Simulation summary

formula	system	method	remark	electron affinity [eV]
GST124	atomically thin sheet	LDA	doubtful	4.34
Hf4Se3S5	sheet, -1.2% biaxial strain in its plane	PBEsol	-	5.29